First-principles data

crystal  symmetry  method  result
Tm3Ru  Pnma  DFT (r2SCAN)  Vzz(Ru) 5.35 ×10²¹ V/m²; EFG asymmetry parameter η at the Ru site 0.14; magnitude of e²qQ/h at the Ru site 59.6 MHz; Ru NQR frequency ν_NQR (highest line) 17.8 MHz
RaAl2As2O7  R32  DFT (r2SCAN)  Vzz(As) -26.1 ×10²¹ V/m²; EFG asymmetry parameter η at the As site 0.00; magnitude of e²qQ/h at the As site 196 MHz; As NQR frequency ν_NQR (highest line) 98.0 MHz
Rh2NiSb  Pmmn  DFT (r2SCAN)  Vzz(Rh) -1.45 ×10²¹ V/m²; EFG asymmetry parameter η at the Rh site 0.76; Vzz(Ni) -3.45 ×10²¹ V/m²; EFG asymmetry parameter η at the Ni site 0.00; magnitude of e²qQ/h at the Ni site 13.5 MHz; Ni NQR frequency ν_NQR (highest line) 6.77 MHz
Tl2ZnSnBr6  R-3  r²SCAN+rVV10  Vzz(Tl) 5.76 ×10²¹ V/m²; EFG asymmetry parameter η at the Tl site 0.00; Vzz(Zn) 0.23 ×10²¹ V/m²; EFG asymmetry parameter η at the Zn site 0.00; magnitude of e²qQ/h at the Zn site 0.689 MHz; Zn NQR frequency ν_NQR (highest line) 0.207 MHz
CaGeO3  C2/c  DFT (r2SCAN)  Vzz(Ge) -12.2 ×10²¹ V/m²; EFG asymmetry parameter η at the Ge site 0.50; magnitude of e²qQ/h at the Ge site 58.0 MHz; Ge NQR frequency ν_NQR (highest line) 9.47 MHz
SrAgSCl  R-3m  r²SCAN+rVV10  Vzz(Ag) -0.56 ×10²¹ V/m²; EFG asymmetry parameter η at the Ag site 0.00; Vzz(Sr) 2.55 ×10²¹ V/m²; EFG asymmetry parameter η at the Sr site 0.00; magnitude of e²qQ/h at the Sr site 18.8 MHz; Sr NQR frequency ν_NQR (highest line) 3.13 MHz
SrSn2S4  Pnma  r²SCAN+rVV10  Vzz(Sr) 2.45 ×10²¹ V/m²; EFG asymmetry parameter η at the Sr site 0.17; magnitude of e²qQ/h at the Sr site 18.1 MHz; Sr NQR frequency ν_NQR (highest line) 3.00 MHz
RbKCO3  C2/c  DFT (r2SCAN)  Vzz(Rb) 6.98 ×10²¹ V/m²; EFG asymmetry parameter η at the Rb site 0.10; magnitude of e²qQ/h at the Rb site 22.5 MHz; Rb NQR frequency ν_NQR (highest line) 11.3 MHz; Vzz(K) 0.62 ×10²¹ V/m²; EFG asymmetry parameter η at the K site 0.52